Task: estimate the r2SCAN+rVV10 result for the band of the rock of GeH3 bonded to Ge (2 modes per cell) at the reacting site before the step GeH3* → GeH* + H2(g) (at the two atoms of one dimer (Ge-GeH3 and Ge-H)) on otherwise H-covered Si(001)-2×1 (2.4 nm² cell) (remark: not checked against measurements; this method's intensities are noisy on Si and Ge, and weak ones by twofold or more).
Answer: absolute IR intensity A per cell (E-field perpendicular to the surface) 1.3 km/mol

Q: What does r2SCAN+rVV10 give for the band of the O-H stretch of weakly hydrogen-bonded OH bonded to Si (2 modes per cell) at the reacting site before the step O-H* + Mo(NtBu)2(NMe2)2 → O-Mo(NtBu)2(NMe2)* + HNMe2 on α-cristobalite SiO2(101) with a single-silanol density of 4.9 nm⁻² (in-plane cell area of 1.6 nm²) (remark: not checked against measurements)?
A: The absolute IR intensity A per cell (E-field perpendicular to the surface) is 35 km/mol.

Q: What does rev-vdW-DF2 give for the band of the antisymmetric deformation of CH3 bonded to O (6 modes per cell) at the reacting site after the step O-H* + Hf(OMe)4 → O-Hf(OMe)3* + MeOH on hydroxylated (-111) surface of monoclinic HfO2 with 2.3 terminal OH/nm² and 2.3 bridging OH/nm² (in-plane cell area of 1.3 nm²) (remark: not checked against measurements; the product may have lower forms)?
A: The absolute IR intensity A per cell (E-field perpendicular to the surface) is 3.4 km/mol.

Task: estimate the PBEsol result for the band of the Ge-H stretch of GeH bonded to three Ge (2 modes per cell) at the reacting site before the step H2S(g) → SH* + H* (at two bonded surface atoms (bare Ge and bare Ge)) on otherwise H-terminated Ge(110) (in-plane cell area of 1.4 nm²) (remark: not checked against measurements).
Answer: absolute IR intensity A per cell (E-field perpendicular to the surface) 29 km/mol

Task: estimate the PBEsol result for the band of the antisymmetric N-H stretch of weakly hydrogen-bonded NH2 bonded to Si (the lower in wavenumber of 2 such; one mode per cell) at the reacting site after the step Mo(CO)6 → Mo(CO)5* + CO on (0001) face of beta-Si3N4 carrying 6.0 NH2 sites and 6.0 NH sites per nm² (in-plane cell area of 1.5 nm²) (remark: not checked against measurements; the product may have lower forms).
Answer: absolute IR intensity A per cell (E-field perpendicular to the surface) 28 km/mol

Q: What does rev-vdW-DF2 give for the band of the bend of OH bonded to two Al (mixed with the bend of OH bonded to two Al and Hf; the 2nd highest in wavenumber of 3 such; one mode per cell) at the reacting site after the step O-H* + Hf(OMe)4 → O-Hf(OMe)3* + MeOH on hydroxyl-covered (0001) face of alpha-Al2O3 with 15.3 bridged OH groups/nm² (in-plane cell area of 1.4 nm²) (remark: not checked against measurements; the product may have lower forms)?
A: The absolute IR intensity A per cell (E-field perpendicular to the surface) is 0.0 km/mol.